Simulation summary

formula, case, method, remark, VBM position above E_F [eV], ε_c − ε_F [eV]
SiGe (F-43m) with B on 6.25% of the Si sites (1.5×10²¹ cm⁻³), "ordered alloy, periodic array of neutral dopants, at the undoped r2SCAN lattice, no spin-orbit coupling", HSE06 on r²SCAN geometries, not checked against measurements, 0.452, 1.487